First-principles data

A (101̄1) slab of Ta₂Nb₂C₃ (R3̄m, #166) (10.7-Å-thick slab) was studied in optB88-vdW (remark: doubtful: the cells may differ in a second way, such as a distortion that only some of them made, so their differences needn't come from the stated change), where its E_vac − EF equals 4.75 eV.
Within TASK, a (010) slab of orthorhombic Cr₂B (5.5-Å-thick slab) is found to have an E_vac − EF of 3.43 eV. When Cr2B (Fddd) is measured, the work function is 2.46 eV (extrapolated to 0 K from linear high-temperature dependence).
The (11-20) surface of InSnSb (P3m1) (10.7 Å film) was studied in rMS-RPBEl, where its E_vac − EF equals 3.98 eV.
Within DFT-PBEsol, a (101) slab of V₂Sn (I4/mmm, #139) (9.1-Å-thick slab) is found to have an E_vac − EF of 3.44 eV.
A (0001) slab of ZrZn₃ (P6₃/mmc, #194) (8.6-Å-thick slab) was studied in DFT-PBEsol, where its E_vac − EF equals 3.90 eV.
A (111) slab of Cs₂NpBr₆ (Fm3̄m, #225) (12.7-Å-thick slab) was studied in DFT-PBEsol (remark: doubtful), where its E_vac − EF equals 4.76 eV.
Within r2SCAN+SOC, the (10-10) surface of Y3ZnGa3Ge2 (P-62m) (18.3 Å film) is found to have an E_vac − EF of 3.00 eV.
Within GAM, a (100) slab of Ag₂ZnIn (I4/mmm, #139) (4.1-Å-thick slab) (remark: doubtful) is found to have an E_vac − EF of 3.78 eV.